[LAK on r2SCAN geometries] low-density amorphous structure of InGaZnO4 at 4.75 grams per cubic centimetre, O atom (bonded to 2 In and 1 Zn; 3.40 Å from the defect) at interstitial H (charge -1; as H on metal; nearest metals Zn at 1.7 Å, In at 1.8 Å, Zn at 2.9 Å, In at 3.2 Å and Ga at 3.3 Å) (remark: such values missed their lab check; a learned potential made the glass; usually not the lowest form at this charge): oxygen-17 quadrupolar coupling C_Q = 4.88 MHz